Computed values

crystal; space group; system; method; magnetic moment per atom [μB/atom]
IrBaNa2O4; I-4m2; -; optPBE-vdW; 0.00
GaRuFe; P1; -; HSE06 hybrid DFT; 1.11
Fe7Ni; Cmmm; +3.6% biaxial strain in the (001) plane; r2SCAN meta-GGA; 2.40
Ni3FeMn4; Pmmm; -1% uniaxial strain along [010]; DFT (PBEsol); 2.04